First-principles data

| compound | space group | case | functional | volume [Å3/atom] |
|---|---|---|---|---|
| V3Cr3Sb2 | R32 | at p = 20 GPa | r²SCAN | 13 |